Calculated properties

[DD-RSH-CAM] orthorhombic GeSe, Zn_{Ge} center: distance from the Zn atom to its nearest neighbour, Se (charge 0) = 2.41 Å, displacement of the Zn atom from the lattice site (charge 0) = 0.77 Å, distance from the Zn atom to its nearest neighbour, Se (charge -2) = 2.61 Å, displacement of the Zn atom from the lattice site (charge -2) = 0.42 Å
[DD-RSH-CAM] monoclinic As2Se3, Zn_{As} center, occupying 4e with 3 Se neighbours at an average 2.42 Å (remark: this charge state isn't settled): distance from the Zn atom to its nearest neighbour, Se (charge +3) = 2.50 Å, displacement of the Zn atom from the lattice site (charge +3) = 2.35 Å, distance from the Zn atom to its nearest neighbour, Se (charge +1) = 2.39 Å, displacement of the Zn atom from the lattice site (charge +1) = 1.25 Å, distance from the Zn atom to its nearest neighbour, Se (charge -1) = 2.44 Å, displacement of the Zn atom from the lattice site (charge -1) = 0.55 Å
[DD-RSH-CAM] GeAsSe (No. 52), Zn_{i} center (remark: this charge state isn't settled): distance from the Zn atom to its nearest neighbour, Se (charge +2) = 2.46 Å, distance from the Zn atom to its nearest neighbour, Se (charge 0) = 2.47 Å, distance from the Zn atom to its nearest neighbour, Se (charge -2) = 2.57 Å